* Fe4Zn3 [I4/mmm]: r2SCAN average Fe Bader charge 0.05 e, average Zn Bader charge -0.07 e
* SrCuAlSi2 [No. 119]: r2SCAN average Sr Bader charge 1.34 e, average Cu Bader charge -0.25 e, average Al Bader charge 1.74 e, average Si Bader charge -1.41 e